Simulation summary

| Compound | System | Method | Remark | Reaction energy (from the separated reactants to the separated products) [eV] | Desorption energy of the gaseous product [eV] |
|---|---|---|---|---|---|
| 6-fold site of α-AlF3(01-12) | ligand transfer F* + AlCl(CH3)2 → CH3* + AlFCl(CH3), which hands CH3 to a top Al atom (originally bonded to 6 F; already with 1 CH3 in place of as many F), 1.92 nm² slab cell | RPBE//r2SCAN+rVV10 | not checked against measurements; the product has a lower form | 1.86 | 1.13 |